1. Ba2CaRuSb3 (P1): r²SCAN density 5.61 g/cm³, energy above competing phases 79 meV/atom, cohesive energy 3.82 eV/atom, states at Fermi level 0.22 per eV per atom
2. CaUO4 (Pca21): r²SCAN calculated band gap 2.34 eV